Simulation summary

We ran PET-MAD-S 1.6 (machine-learned potential) on Al1 As2 Bi2 Ga2 In1 [Pm] and found that its volume per atom is 28.7 Å³/atom.

When the (11$\bar{2}$0) θ-tantalum(III) nitride surface [P$\bar{6}$m2] (5.9 Å thin film) is calculated with DFT (PBEsol), the work function Φ is 4.42 eV. In experiments on TaN (phase not stated), the work function is 4.3 eV (film, approximate, gate metal).

We ran DFT-LDA on the neutral $\mathrm{V_{O}}$ defect in cadmium monoxide (CdO) [P4$_{2}$/mnm] (simulation box of 32 atoms) and found that its theoretical largest eigenvalue gap in the neighborhood of the Fermi level is 0.981 eV and its theoretical HOMO-LUMO energy gap ΔE$_{HL}$ is 0.981 eV. As measured, CdO (Fm-3m) has an optical gap of 2.3 eV (undoped).

When the $\mathrm{Tl_{Cs}}$ defect in elpasolite caesium lithium yttrium chloride [Fm$\bar{3}$m] (site fraction 1/8) is calculated with DFT-LDA, the substitution energy is 2.89 eV.

When the $\mathrm{S_{As}}$ defect (site 3 of 3) in Al2 As1 Sb1 [P1] (site fraction 1/6) is calculated with PBE+D3 (remark: doubtful), the net spin magnetic moment per cell is 0.000 μB and the highest spin moment of any atom is 0.000 μB.

When the neutral $\mathrm{V_{Ti}}$ defect in magnesium titanium trioxide (MgTiO$_{3}$) [C2/m] (30-atom simulation cell, with respect to the elemental phases) is calculated with BLYP (remark: doubtful: it includes the strain energy of another functional's geometry), the ΔE$_{f}$ is 14.27 eV.

When Cd1 Se1 Te1 Zn1 [R3m] is calculated with SevenNet-l3i5 (machine-learned potential), the formation energy per atom is -0.57 eV per atom.

We ran DFT-LDA on the (100) surface plane of tantalum diphosphide (TaP$_{2}$) [C2/m] (3.9 Å thin film) and found that its work function Φ is 4.23 eV.